Computed values

DFT (LDA) gives Co9S8 [I4/mmm] a density of electronic states g(E) within roughly 0.4 eV on either side of the Fermi level of 0.403 states/eV per atom.

DFT (PBEsol) predicts that a Mn dopant on a Ni site in 1T-nickel ditelluride [P-3m1] (on 1 of 9 sublattice sites) has a density of electronic states g(E) within roughly 0.4 eV on either side of the Fermi level of 0.553 states/eV per atom, a degree of spin polarisation around EF of -5.64 %, a total spin moment per cell of 2.878 μ_B and a largest atomic spin magnetic moment of 2.793 μ_B.